DFT results

Task: estimate the HSE06 result for nitrogen substituting for oxygen neighboring nitrogen substituting for oxygen (N_O–N_O) in monoclinic zirconia in No. 14 (charge +2, spin 1, on the O site with 3 Zr at a mean 2.09 Å and the O site with 3 Zr at a mean 2.09 Å, about C1 symmetry, nucleus: Zr with 6 O at 2.03 to 2.31 Å and 1 N at 2.35 Å, 3.13 Å from the atom with the most spin) (remark: the ground state is unsure).
Answer: quadrupole coupling eQVzz/h of ⁹¹Zr -30.1 MHz, field-gradient asymmetry η 0.88, net spin on the atom (in its Voronoi cell) 0.051 electrons, net s spin on the atom (in its PAW sphere) 0.009 electrons, net p spin on the atom (in its PAW sphere) 0.004 electrons and net d spin on the atom (in its PAW sphere) 0.030 electrons